Computed values

## CuB2SnO6 in P-1
HSE06 results
remark: doubtful
calculated widest gap near the Fermi level: 3.910 eV

## BaTa6O16 in Amm2, Se substituting for O (site 4 of 10), 1 in 32
PBEsol results
calculated widest gap near the Fermi level: 1.618 eV
calculated gap between filled and empty levels: 1.618 eV

## Ga8PAs6Sb in Cm
HSE06 results
calculated widest gap near the Fermi level: 0.961 eV
calculated gap between filled and empty levels: 0.961 eV

## K2NaIrH6 in Fm-3m, titanium dopant on an iridium site, 1 in 4
BLYP results
calculated widest gap near the Fermi level: 1.327 eV
calculated gap between filled and empty levels: 0.000 eV